Relaxed structures from a DFT study of SiFCH3 adsorbed on Mo/Si-terminated tetragonal MoSi2(110)

They can include metastable forms and reference structures, such as a clean host or a free molecule. Learned potentials proposed many of the starting structures, and made any amorphous part.

A slab (CFH3Mo28Si57), relaxed in rev-vdW-DF2 with the first 42 atoms held:
90
Lattice="12.0174 0 0 -6.0044 10.4182 0 0 0 25" pbc="T T F"
Si 10.746 0.245 6
Mo 8.155 0.744 6
Si 5.564 1.243 6
Si 3.021 1.733 6
Mo 0.43 2.232 6
Si 9.857 2.732 6
Si 7.314 3.222 6
Mo 4.723 3.721 6
Si 2.132 4.22 6
Si -0.411 4.71 6
Mo -3.002 5.209 6
Si 6.424 5.708 6
Si 3.881 6.198 6
Mo 1.29 6.697 6
Si -1.301 7.197 6
Si -3.844 7.686 6
Mo 5.583 8.186 6
Si 2.992 8.685 6
Si 0.449 9.175 6
Mo -2.142 9.674 6
Si -4.733 10.173 6
Mo 0 0 8.274
Si 9.426 0.499 8.274
Si 6.884 0.989 8.274
Mo 4.293 1.488 8.274
Si 1.702 1.988 8.274
Si -0.841 2.477 8.274
Mo 8.585 2.977 8.274
Si 5.994 3.476 8.274
Si 3.451 3.966 8.274
Mo 0.86 4.465 8.274
Si -1.731 4.964 8.274
Si 7.744 5.454 8.274
Mo 5.153 5.953 8.274
Si 2.562 6.452 8.274
Si 0.019 6.942 8.274
Mo -2.572 7.441 8.274
Si 6.854 7.941 8.274
Si 4.312 8.431 8.274
Mo 1.721 8.93 8.274
Si -0.871 9.429 8.274
Si -3.413 9.919 8.274
Mo 8.155 0.743 10.515
Mo 0.433 2.245 10.549
Mo 4.729 3.721 10.513
Mo 9.009 5.212 10.511
Mo 1.288 6.688 10.534
Mo 5.583 8.188 10.513
Mo -2.141 9.673 10.512
Si 10.744 0.245 10.57
Si 5.567 1.241 10.567
Si 3.028 1.734 10.567
Si 9.85 2.735 10.566
Si 7.311 3.221 10.568
Si 2.15 4.219 10.559
Si -0.429 4.716 10.555
Si 6.424 5.711 10.568
Si 3.883 6.201 10.575
Si -1.302 7.197 10.577
Si -3.844 7.688 10.567
Si 2.992 8.684 10.569
Si 0.449 9.172 10.569
Si -4.731 10.172 10.569
Mo 0 0.002 12.722
Mo 4.298 1.487 12.72
Mo 8.582 2.978 12.72
Mo 0.86 4.457 12.746
Mo 5.156 5.958 12.723
Mo -2.577 7.443 12.725
Mo 1.718 8.924 12.721
Si 9.389 0.492 12.831
Si 6.908 0.988 12.824
Si 1.702 1.95 12.826
Si -0.856 2.448 12.82
Si 5.97 3.481 12.827
Si 3.486 3.965 12.831
Si -1.764 4.972 12.828
Si 7.767 5.449 12.82
Si 6.829 7.947 12.819
Si 4.342 8.428 12.825
Si -0.893 9.428 12.819
Si -3.381 9.91 12.824
Si 2.534 6.458 12.853
Si 0.046 6.93 12.86
Si 0.746 3.665 15.008
H 2.958 2.791 15.796
F -0.628 3.634 15.895
C 1.954 2.902 16.23
H 1.595 1.919 16.572
H 2.022 3.557 17.114

A slab (CFH3Mo28Si57), relaxed in rev-vdW-DF2 with the first 42 atoms held:
90
Lattice="12.0174 0 0 -6.0044 10.4182 0 0 0 25" pbc="T T F"
Si 10.746 0.245 6
Mo 8.155 0.744 6
Si 5.564 1.243 6
Si 3.021 1.733 6
Mo 0.43 2.232 6
Si 9.857 2.732 6
Si 7.314 3.222 6
Mo 4.723 3.721 6
Si 2.132 4.22 6
Si -0.411 4.71 6
Mo -3.002 5.209 6
Si 6.424 5.708 6
Si 3.881 6.198 6
Mo 1.29 6.697 6
Si -1.301 7.197 6
Si -3.844 7.686 6
Mo 5.583 8.186 6
Si 2.992 8.685 6
Si 0.449 9.175 6
Mo -2.142 9.674 6
Si -4.733 10.173 6
Mo 0 0 8.274
Si 9.426 0.499 8.274
Si 6.884 0.989 8.274
Mo 4.293 1.488 8.274
Si 1.702 1.988 8.274
Si -0.841 2.477 8.274
Mo 8.585 2.977 8.274
Si 5.994 3.476 8.274
Si 3.451 3.966 8.274
Mo 0.86 4.465 8.274
Si -1.731 4.964 8.274
Si 7.744 5.454 8.274
Mo 5.153 5.953 8.274
Si 2.562 6.452 8.274
Si 0.019 6.942 8.274
Mo -2.572 7.441 8.274
Si 6.854 7.941 8.274
Si 4.312 8.431 8.274
Mo 1.721 8.93 8.274
Si -0.871 9.429 8.274
Si -3.413 9.919 8.274
Mo 8.155 0.743 10.515
Mo 0.434 2.245 10.549
Mo 4.73 3.721 10.511
Mo 9.009 5.212 10.513
Mo 1.288 6.688 10.534
Mo 5.583 8.187 10.514
Mo -2.141 9.674 10.512
Si 10.743 0.244 10.57
Si 5.567 1.24 10.567
Si 3.027 1.735 10.568
Si 9.85 2.734 10.565
Si 7.311 3.221 10.568
Si 2.15 4.22 10.556
Si -0.43 4.715 10.557
Si 6.424 5.711 10.568
Si 3.883 6.2 10.576
Si -1.302 7.198 10.575
Si -3.844 7.689 10.568
Si 2.992 8.683 10.57
Si 0.449 9.173 10.569
Si -4.731 10.173 10.568
Mo 0.001 0.001 12.722
Mo 4.298 1.489 12.719
Mo 8.582 2.977 12.72
Mo 0.857 4.458 12.745
Mo 5.155 5.956 12.724
Mo -2.576 7.447 12.724
Mo 1.718 8.923 12.722
Si 9.389 0.492 12.833
Si 6.907 0.988 12.823
Si 1.7 1.955 12.835
Si -0.858 2.445 12.813
Si 5.97 3.481 12.826
Si 3.487 3.964 12.827
Si -1.763 4.973 12.832
Si 7.767 5.45 12.822
Si 6.828 7.945 12.821
Si 4.341 8.427 12.825
Si -0.895 9.43 12.818
Si -3.383 9.912 12.822
Si 2.529 6.452 12.857
Si 0.044 6.936 12.856
Si 0.735 3.687 15.013
H -1.636 3.524 15.808
F 2.039 3.263 15.902
C -0.644 3.32 16.236
H -0.601 2.271 16.568
H -0.506 3.955 17.127

A slab (CFH3Mo28Si57), relaxed in rev-vdW-DF2 with the first 42 atoms held:
90
Lattice="12.0174 0 0 -6.0044 10.4182 0 0 0 25" pbc="T T F"
Si 10.746 0.245 6
Mo 8.155 0.744 6
Si 5.564 1.243 6
Si 3.021 1.733 6
Mo 0.43 2.232 6
Si 9.857 2.732 6
Si 7.314 3.222 6
Mo 4.723 3.721 6
Si 2.132 4.22 6
Si -0.411 4.71 6
Mo -3.002 5.209 6
Si 6.424 5.708 6
Si 3.881 6.198 6
Mo 1.29 6.697 6
Si -1.301 7.197 6
Si -3.844 7.686 6
Mo 5.583 8.186 6
Si 2.992 8.685 6
Si 0.449 9.175 6
Mo -2.142 9.674 6
Si -4.733 10.173 6
Mo 0 0 8.274
Si 9.426 0.499 8.274
Si 6.884 0.989 8.274
Mo 4.293 1.488 8.274
Si 1.702 1.988 8.274
Si -0.841 2.477 8.274
Mo 8.585 2.977 8.274
Si 5.994 3.476 8.274
Si 3.451 3.966 8.274
Mo 0.86 4.465 8.274
Si -1.731 4.964 8.274
Si 7.744 5.454 8.274
Mo 5.153 5.953 8.274
Si 2.562 6.452 8.274
Si 0.019 6.942 8.274
Mo -2.572 7.441 8.274
Si 6.854 7.941 8.274
Si 4.312 8.431 8.274
Mo 1.721 8.93 8.274
Si -0.871 9.429 8.274
Si -3.413 9.919 8.274
Mo 8.153 0.734 10.534
Mo 0.43 2.234 10.513
Mo 4.723 3.72 10.512
Mo 9.015 5.208 10.515
Mo 1.293 6.71 10.549
Mo 5.589 8.185 10.513
Mo -2.149 9.676 10.511
Si 10.747 0.247 10.575
Si 5.563 1.244 10.577
Si 3.021 1.734 10.567
Si 9.856 2.73 10.57
Si 7.314 3.219 10.569
Si 2.134 4.218 10.569
Si -0.414 4.709 10.57
Si 6.427 5.705 10.568
Si 3.888 6.199 10.567
Si -1.308 7.199 10.566
Si -3.846 7.685 10.568
Si 3.01 8.683 10.559
Si 0.431 9.18 10.555
Si -4.733 10.175 10.568
Mo 0.003 0.004 12.723
Mo 4.287 1.489 12.726
Mo 8.582 2.97 12.721
Mo 0.86 4.466 12.722
Mo 5.158 5.951 12.72
Mo -2.575 7.443 12.72
Mo 1.72 8.921 12.745
Si 1.676 1.992 12.819
Si -0.811 2.474 12.825
Si 5.971 3.474 12.819
Si 3.483 3.956 12.824
Si -1.768 4.957 12.831
Si 7.768 5.452 12.824
Si 2.563 6.415 12.825
Si 0.005 6.912 12.822
Si 6.83 7.945 12.827
Si 4.345 8.429 12.831
Si -0.904 9.436 12.827
Si -3.391 9.913 12.82
Si 9.398 0.504 12.852
Si 6.911 0.976 12.861
Si 1.603 8.133 15.009
H 3.802 7.217 15.783
F 0.232 8.123 15.901
C 2.808 7.362 16.228
H 2.429 6.396 16.595
H 2.905 8.033 17.098

A slab (CFH3Mo28Si57), relaxed in rev-vdW-DF2 with the first 42 atoms held:
90
Lattice="12.0174 0 0 -6.0044 10.4182 0 0 0 25" pbc="T T F"
Si 10.746 0.245 6
Mo 8.155 0.744 6
Si 5.564 1.243 6
Si 3.021 1.733 6
Mo 0.43 2.232 6
Si 9.857 2.732 6
Si 7.314 3.222 6
Mo 4.723 3.721 6
Si 2.132 4.22 6
Si -0.411 4.71 6
Mo -3.002 5.209 6
Si 6.424 5.708 6
Si 3.881 6.198 6
Mo 1.29 6.697 6
Si -1.301 7.197 6
Si -3.844 7.686 6
Mo 5.583 8.186 6
Si 2.992 8.685 6
Si 0.449 9.175 6
Mo -2.142 9.674 6
Si -4.733 10.173 6
Mo 0 0 8.274
Si 9.426 0.499 8.274
Si 6.884 0.989 8.274
Mo 4.293 1.488 8.274
Si 1.702 1.988 8.274
Si -0.841 2.477 8.274
Mo 8.585 2.977 8.274
Si 5.994 3.476 8.274
Si 3.451 3.966 8.274
Mo 0.86 4.465 8.274
Si -1.731 4.964 8.274
Si 7.744 5.454 8.274
Mo 5.153 5.953 8.274
Si 2.562 6.452 8.274
Si 0.019 6.942 8.274
Mo -2.572 7.441 8.274
Si 6.854 7.941 8.274
Si 4.312 8.431 8.274
Mo 1.721 8.93 8.274
Si -0.871 9.429 8.274
Si -3.413 9.919 8.274
Mo 8.158 0.757 10.549
Mo 0.436 2.233 10.513
Mo 4.716 3.723 10.511
Mo 9.013 5.2 10.534
Mo 1.29 6.7 10.513
Mo 5.584 8.185 10.512
Mo -2.142 9.673 10.515
Si 10.753 0.246 10.567
Si 5.557 1.246 10.566
Si 3.019 1.732 10.568
Si 9.875 2.731 10.559
Si 7.296 3.228 10.555
Si 2.131 4.223 10.568
Si -0.41 4.713 10.575
Si 6.423 5.709 10.577
Si 3.881 6.2 10.567
Si -1.301 7.196 10.569
Si -3.844 7.684 10.569
Si 2.994 8.684 10.569
Si 0.447 9.175 10.57
Si -4.73 10.171 10.568
Mo 4.29 1.49 12.72
Mo 8.584 2.969 12.746
Mo 0.864 4.47 12.723
Mo 5.148 5.955 12.725
Mo -2.574 7.436 12.721
Mo 1.72 8.932 12.722
Mo -5.999 10.417 12.72
Si 9.427 0.462 12.826
Si 6.869 0.96 12.82
Si 1.677 1.993 12.827
Si -0.807 2.477 12.831
Si 5.961 3.484 12.828
Si 3.474 3.961 12.82
Si 2.536 6.458 12.819
Si 0.049 6.939 12.825
Si 6.832 7.94 12.819
Si 4.343 8.422 12.824
Si -0.907 9.422 12.831
Si -3.389 9.918 12.824
Si -1.759 4.97 12.852
Si 7.771 5.442 12.86
Si 8.47 2.18 15.009
H 10.68 1.297 15.791
F 7.098 2.149 15.896
C 9.681 1.423 16.232
H 9.316 0.45 16.593
H 9.763 2.091 17.105

A slab (CFH3Mo28Si57), relaxed in rev-vdW-DF2 with the first 42 atoms held:
90
Lattice="12.0174 0 0 -6.0044 10.4182 0 0 0 25" pbc="T T F"
Si 10.746 0.245 6
Mo 8.155 0.744 6
Si 5.564 1.243 6
Si 3.021 1.733 6
Mo 0.43 2.232 6
Si 9.857 2.732 6
Si 7.314 3.222 6
Mo 4.723 3.721 6
Si 2.132 4.22 6
Si -0.411 4.71 6
Mo -3.002 5.209 6
Si 6.424 5.708 6
Si 3.881 6.198 6
Mo 1.29 6.697 6
Si -1.301 7.197 6
Si -3.844 7.686 6
Mo 5.583 8.186 6
Si 2.992 8.685 6
Si 0.449 9.175 6
Mo -2.142 9.674 6
Si -4.733 10.173 6
Mo 0 0 8.274
Si 9.426 0.499 8.274
Si 6.884 0.989 8.274
Mo 4.293 1.488 8.274
Si 1.702 1.988 8.274
Si -0.841 2.477 8.274
Mo 8.585 2.977 8.274
Si 5.994 3.476 8.274
Si 3.451 3.966 8.274
Mo 0.86 4.465 8.274
Si -1.731 4.964 8.274
Si 7.744 5.454 8.274
Mo 5.153 5.953 8.274
Si 2.562 6.452 8.274
Si 0.019 6.942 8.274
Mo -2.572 7.441 8.274
Si 6.854 7.941 8.274
Si 4.312 8.431 8.274
Mo 1.721 8.93 8.274
Si -0.871 9.429 8.274
Si -3.413 9.919 8.274
Mo 8.156 0.743 10.512
Mo 0.43 2.232 10.515
Mo 4.725 3.734 10.549
Mo -2.996 5.209 10.513
Mo 1.284 6.7 10.511
Mo 5.581 8.176 10.534
Mo -2.142 9.676 10.513
Si 10.746 0.242 10.569
Si 5.566 1.242 10.569
Si 3.019 1.733 10.57
Si 9.859 2.729 10.568
Si 7.32 3.223 10.566
Si 2.125 4.223 10.566
Si -0.413 4.709 10.568
Si 6.443 5.707 10.558
Si 3.864 6.204 10.555
Si -1.301 7.199 10.568
Si -3.842 7.689 10.575
Si 2.991 8.686 10.577
Si 0.449 9.176 10.567
Si -4.733 10.172 10.57
Mo 4.293 1.49 12.722
Mo 8.591 2.975 12.72
Mo 0.858 4.467 12.72
Mo 5.153 5.945 12.745
Mo -2.569 7.447 12.723
Mo 1.716 8.932 12.725
Mo 6.011 10.412 12.721
Si 9.404 0.498 12.819
Si 6.915 0.98 12.824
Si 1.665 1.981 12.831
Si -0.817 2.476 12.824
Si 5.996 3.439 12.823
Si 3.438 3.936 12.823
Si -1.755 4.969 12.827
Si 7.778 5.453 12.832
Si 2.528 6.46 12.827
Si 0.042 6.938 12.82
Si -0.896 9.435 12.819
Si -3.383 9.916 12.825
Si 6.826 7.946 12.852
Si 4.339 8.418 12.86
Si 5.029 5.161 15.009
H 7.216 4.215 15.784
F 3.66 5.172 15.903
C 6.222 4.37 16.228
H 5.831 3.407 16.59
H 6.326 5.035 17.101
